Calculated properties

PBEsol predicts that NiCu3TeSe3 (space group R3m, #160) has a polycrystalline longitudinal sound velocity of 2.783 km/s, a speed of sound (shear waves, polycrystal) of 1.488 km/s and a Θ_D (elastic) of 183.0 K.
PBEsol gives Co5Ag3 intermetallic (space group Imm2, #44) a polycrystalline longitudinal sound velocity of 4.978 km/s, a speed of sound (shear waves, polycrystal) of 2.347 km/s and a Θ_D (elastic) of 335.4 K.
r2SCAN gives Li2BaSiSTe2Se (space group Cm) a polycrystalline longitudinal sound velocity of 3.542 km/s, a speed of sound (shear waves, polycrystal) of 1.958 km/s and a Θ_D (elastic) of 215.0 K.
PBEsol predicts that PdNi2Pt3Ca3Ge6 (space group F222, #22) has a polycrystalline longitudinal sound velocity of 4.116 km/s, a speed of sound (shear waves, polycrystal) of 1.903 km/s and a Θ_D (elastic) of 244.8 K.
PET-OMAD-S (machine-learned potential) predicts that Hf2Rh6C (hafnium rhodium carbide) (space group Fm-3m, #225) has a polycrystalline longitudinal sound velocity of 5.215 km/s, a speed of sound (shear waves, polycrystal) of 2.744 km/s and a Θ_D (elastic) of 380.4 K.
PET-OMAD-S (machine-learned potential) predicts that Ca2Rh6B (calcium rhodium boride) (space group Fm-3m, #225) has a polycrystalline longitudinal sound velocity of 5.385 km/s, a speed of sound (shear waves, polycrystal) of 2.782 km/s and a Θ_D (elastic) of 379.7 K.
PET-OMAD-S (machine-learned potential) predicts that Al6As5N (space group P31m, #157) has a polycrystalline longitudinal sound velocity of 5.968 km/s, a speed of sound (shear waves, polycrystal) of 3.311 km/s and a Θ_D (elastic) of 403.7 K.
r2SCAN predicts that Hf6MnVN2 (hafnium manganese vanadium nitride) (space group Amm2, #38) has a polycrystalline longitudinal sound velocity of 4.707 km/s, a speed of sound (shear waves, polycrystal) of 2.732 km/s and a Θ_D (elastic) of 353.9 K.
HISS gives VMoNi8 (space group P4/m) a polycrystalline longitudinal sound velocity of 6.259 km/s, a speed of sound (shear waves, polycrystal) of 3.094 km/s and a Θ_D (elastic) of 467.4 K.
PBEsol predicts that NbFeNi2 intermetallic (space group I4/mmm, #139) has a polycrystalline longitudinal sound velocity of 6.147 km/s, a speed of sound (shear waves, polycrystal) of 3.231 km/s and a Θ_D (elastic) of 469.8 K.
MACE-MPA-0 (machine-learned potential) predicts that NbNiSn intermetallic (space group F-43m, #216) has a polycrystalline longitudinal sound velocity of 5.702 km/s, a speed of sound (shear waves, polycrystal) of 3.057 km/s and a Θ_D (elastic) of 388.5 K.
HSE06 predicts that Ti6AlSnC2 (titanium aluminum tin carbide) (space group Fm-3m, #225) has a polycrystalline longitudinal sound velocity of 7.436 km/s, a speed of sound (shear waves, polycrystal) of 4.118 km/s and a Θ_D (elastic) of 559.3 K.
HSE06 gives Sc4CSe2S (space group Cmmm) a polycrystalline longitudinal sound velocity of 6.579 km/s, a speed of sound (shear waves, polycrystal) of 3.912 km/s and a Θ_D (elastic) of 493.6 K.
r2SCAN predicts that CuAgZnBr4 (copper silver zinc bromide) (space group P222, #16) has a polycrystalline longitudinal sound velocity of 2.531 km/s, a speed of sound (shear waves, polycrystal) of 1.151 km/s and a Θ_D (elastic) of 127.0 K.
PET-MAD-S 1.6 (machine-learned potential) predicts that Al4B4P2Sb5As (space group P1, #1) has a polycrystalline longitudinal sound velocity of 5.419 km/s, a speed of sound (shear waves, polycrystal) of 3.152 km/s and a Θ_D (elastic) of 379.9 K.
PET-OMat-S (machine-learned potential) predicts that Al2Ga4PSb3As2 (space group P1, #1) has a polycrystalline longitudinal sound velocity of 4.573 km/s, a speed of sound (shear waves, polycrystal) of 2.659 km/s and a Θ_D (elastic) of 295.5 K.